Simulation summary

## RhAl (CsCl prototype), Σ5 (310)[001] symmetric tilt GB, Ti on Rh site, solute at the most compressed Rh site of the GB, 1 atom per 0.84 nm²
r²SCAN results
remark: not checked against measurements
segregation energy from a substitutional site in bulk RhAl (negative if bound): -0.12 eV